{"formula": "monoclinic C6H13O3PSe", "sg": "Cc, No. 9", "xc": "r2SCAN+rVV10", "formation energy [eV per atom]": -0.4}
{"formula": "monoclinic Rb3La2YS6 (rubidium lanthanum yttrium sulfide)", "sg": "C2/m, No. 12", "xc": "r2SCAN+rVV10", "formation energy [eV per atom]": -2.2}